Computed values

r2SCAN predicts that the (110) facet of AuKC2 in P4/mmm (9.0 Å film) has a theoretical band gap of 2.09 eV.
r2SCAN predicts that the (110) facet of ScMg4Ca3 in P4/mmm (13.4 Å film) has a theoretical band gap of 0.00 eV.
TM gives B4NP2As in Cm a theoretical band gap of 0.00 eV.
HSE06 gives the (110) facet of RhNb4Ta3 in P4/mmm (6.9 Å film) a theoretical band gap of 0.00 eV.
PBEsol predicts that Ba2AgB2S6 in C2/m has a theoretical band gap of 0.00 eV.
HSE06 gives ordered CdS0.4Se0.6 in Cm a theoretical band gap of 1.70 eV.
HSE06 predicts that a (100)-cut slab of Nb2ZrC2 (about 10 Å thick (on the ordered crystal's own axes), with B for the outermost C) has a theoretical band gap of 0.00 eV.
HSE06 predicts that the (110) facet of NiLa2 in C2/m (7.0 Å film) has a theoretical band gap of 0.00 eV.